Al1 Co3 Sc2 (P6₃/mmc), (10-10) slab, 8.7 Å thick film
functional: r2SCAN meta-GGA
remark: doubtful
magnetization M: 0.55 μB per atom

Pb1 Sr3 Te4 (P4/mmm), (110) slab, 16.4 Å thick film
functional: N12-SX
electron affinity χ: 2.69 eV